tetragonal Ti$_{3}$Fe$_{4}$Sn (P4/mmm) by DFT-PBEsol → power reflection coefficient at 589 nm 58.46 %, index of refraction n for 193 nm light 1.259
monoclinic CdGa$_{4}$Se$_{7}$ (C2/c) by DFT (r2SCAN) (remark: doubtful) → hole effective mass (harmonic mean over directions) 0.444 m0
tetragonal NbTaGe (I4/mmm) by MS2 → calculated VBM–CBM gap 0.00 eV
monoclinic CaIn$_{2}$SiO$_{6}$ (Cc), -2.4% equibiaxial strain in (001) by DFT (r2SCAN) → V/N 12.7 Å³/atom
tetragonal Ni$_{5}$AuIn$_{2}$ (I4/mmm) by AM05 (remark: doubtful) → spin polarization near the Fermi level -14.61 %
tetragonal Ti$_{5}$GeSi$_{2}$ (I4/mcm) by DFT-PBEsol → V/N 15.1 Å³/atom
VIrCoSn (F-43m) by DFT-PBEsol → net magnetization 0.74 Bohr magnetons per atom
tetragonal Sc$_{5}$Co$_{4}$Si (P4/mmm) by BLYP+SOC → average DOS within approximately ±0.2 eV of the Fermi level 0.432 states/eV per atom, highest spin magnetic moment among all atomic sites 0.611 Bohr magnetons, maximum absolute local orbital moment 0.025 Bohr magnetons